HSE06 ΔSCF on r2SCAN+rVV10 geometries run on amorphous SiO2 with 4.1 OH groups/nm², C atom (in a molecule with no bond to the surface; bonded to 2 C and Si) of intact adsorbed SiPh(OMe)3, coverage 0.69 × 10¹⁴ cm⁻² (remark: its lab check passed, but had no case like this; one small patch, and a learned potential made the glass; the surface is metastable, as it has a lower form) finished: core-level C 1s binding energy (from the vacuum level of the adsorbate-free surface, calibrated to one measured line) = 289.49 eV
PBEsol ΔSCF on r2SCAN+rVV10 geometries run on clean (0001) surface of ruthenium, C atom (bonded to H, O and 2 C) of intact adsorbed iPrOH, coverage 0.99 × 10¹⁴ cm⁻² finished: core-level C 1s binding energy (from the Fermi level, calibrated to one measured line) = 286.19 eV
PBEsol ΔSCF on r2SCAN+rVV10 geometries run on hydroxyl-covered monoclinic HfO2(-111) with OH densities of 2.3 nm⁻² (terminal) and 2.3 nm⁻² (bridging), C atom (bonded to 2 H and 2 C) of intact adsorbed (2,4-dimethylpentadienyl)(ethylcyclopentadienyl)ruthenium, coverage 0.76 × 10¹⁴ cm⁻² (remark: its lab check passed, but had no case like this) finished: core-level C 1s binding energy (from the vacuum level of the adsorbate-free surface, calibrated to one measured line) = 290.12 eV
r2SCAN ΔSCF on r2SCAN+rVV10 geometries run on clean (111) surface of iridium, C atom (bonded to 2 F and C, and to Ir of the surface; one of 2 alike) of intact adsorbed hexafluorobutadiene, coverage 0.98 × 10¹⁴ cm⁻² (remark: its lab check passed, but had no case like this) finished: core-level C 1s binding energy (from the Fermi level, calibrated to one measured line) = 287.18 eV
HSE06 ΔSCF on r2SCAN+rVV10 geometries run on amorphous Al2O3 with 7.2 OH per nm², C atom (in a molecule with no bond to the surface; bonded to 3 H and Si; C-Si 1.84 Å) of intact adsorbed SiMe3Cl, coverage 0.90 per nm² (remark: its lab check passed, but had no case like this; one small patch, and a learned potential made the glass; the surface is metastable, as it has a lower form; at best metastable, as a reacted form is lower) finished: core-level C 1s binding energy (from the vacuum level of the adsorbate-free surface, calibrated to one measured line) = 288.58 eV